{"formula": "ScCrOTe₂", "sg": "P1̄", "xc": "HSE06", "calculated band gap [eV]": 0.2}
{"formula": "Ni₇As", "sg": "Fm3̄m", "xc": "r²SCAN", "formation enthalpy [eV per atom]": -0.1}
{"formula": "NdFe2Al", "sg": "Pmma", "xc": "r2SCAN+rVV10", "remark": "4f moments left out; the magnetic order is undecided", "total magnetic moment per atom [μB/atom]": 1.0}
{"formula": "LiPd₆Al", "sg": "Fm3̄m", "xc": "r²SCAN", "room-temperature resistivity [μΩ cm]": 24}
{"formula": "Cd2TiO4", "sg": "P4322", "xc": "HSE06", "average volume per atom [A^3/atom]": 13}
{"formula": "Cu₃SiSe₄", "sg": "I4̄2m", "case": "(1 1 0) face", "xc": "r²SCAN", "specific surface energy [J/m²]": 0.5}
{"formula": "Nd₅Pd₂O₁₂", "sg": "C2/m", "xc": "r²SCAN", "compression modulus [GPa]": 148}
{"formula": "BiScSe", "sg": "P4/nmm", "xc": "r²SCAN", "total magnetic moment per atom [μB/atom]": 0.0}
{"formula": "TeSe", "sg": "P1", "xc": "strained cells' stresses (r2SCAN+rVV10)", "longitudinal elastic modulus (AMSET input) [GPa]": 41}
{"formula": "bismuth orthoborate", "sg": "P2₁/c", "xc": "r2SCANh", "remark": "without LO-TO splitting", "highest optical phonon frequency at Γ [cm-1]": 1288}
{"formula": "La₃FeO₆", "sg": "Cmc2₁", "xc": "r2SCANh", "formation enthalpy [eV per atom]": -3.3}
{"formula": "Cd₂SnSiN₄", "sg": "Pmn2₁", "xc": "HSE06", "κ_L along the highest-κ_L direction (BTE, HSE06, 300 K) [W/m·K]": 25.01}
{"formula": "KDyS₂", "sg": "R3̄m", "xc": "r²SCAN", "largest principal value of the r2SCAN BTE lattice thermal conductivity tensor at 300 K [W/m·K]": 5.66}
{"formula": "BaMn₂Bi₂", "sg": "P3̄m1", "xc": "r²SCAN", "G-modulus [GPa]": 22, "modulus of elasticity [GPa]": 55}
{"formula": "LuYO₂(O₂)", "sg": "P3m1", "xc": "HSE06", "static relative permittivity": 11}
{"formula": "Nd2CuO4-type La₂PdO₄", "xc": "Meep, on r2SCAN", "image contrast of the mask's dense lines [%]": 100, "best focus (BF) difference between two pitches on the photomask [nm]": 11.8}
{"formula": "FeCo₄Al₃", "sg": "P4/mmm", "xc": "r²SCAN", "remark": "the magnetic order is undecided", "total magnetic moment per atom [μB/atom]": 0.7}
{"formula": "SrRh₂B₂", "sg": "I4/mmm", "case": "(0 0 1) face", "xc": "r²SCAN", "specific surface energy [J/m²]": 1.1}
{"formula": "TlTiSbO₆", "sg": "P312", "xc": "HSE06", "calculated minimum direct energy gap [eV]": 3.34, "calculated fundamental gap including spin–orbit effects [eV]": 3.05, "volumetric mass density [g/cc]": 7.13, "formation energy ΔE_cp relative to the most competing phases [meV atom⁻¹]": 31}
{"formula": "PbNd₂Si₂Se₈", "sg": "C2/c", "case": "(3 1 1̄) face", "xc": "r2SCAN+rVV10", "remark": "perhaps lowered by a distortion", "specific surface energy [J/m²]": 0.4}
{"formula": "wurtz-stannite Li₂CdSnS₄", "xc": "r2SCAN+rVV10, calibrated", "¹¹⁹Sn isomer shift [mm/s]": 1.26}
{"formula": "ScMgZr", "sg": "I4/mmm", "xc": "r²SCAN", "calculated band gap [eV]": 0.0}
{"formula": "In₃AsSe₆", "sg": "P1̄", "xc": "Boltzmann equation in r2SCAN+rVV10", "Wigner coherence term as a fraction of the total lattice thermal conductivity at 300 K (r2SCAN, Boltzmann transport) [%]": 19.56, "κ_L,max/κ_L,min at 300 K (r2SCAN, BTE)": 2.30, "300 K lattice thermal conductivity (LTC) in the lowest-κ direction from r2SCAN Boltzmann transport calculations [W/m·K]": 0.58, "average phonon linewidth-to-frequency ratio at 300 K from the Boltzmann transport equation with r2SCAN [%]": 3.72, "orientation-averaged phonon thermal conductivity at 300 K from r²SCAN Boltzmann transport calculations [W/m·K]": 0.91, "average lattice thermal conductivity at 300 K for a grain size of 20 nm (r2SCAN+rVV10) [W/m·K]": 0.595}
{"formula": "CuHg2BS4", "sg": "I-42m", "xc": "BSE on r2SCAN", "sulfur K-edge XANES linear dichroic signal [Mb]": 0.11, "redshift of the first sulfur K-edge peak from the conduction band onset by the Bethe-Salpeter equation [eV]": -0.8}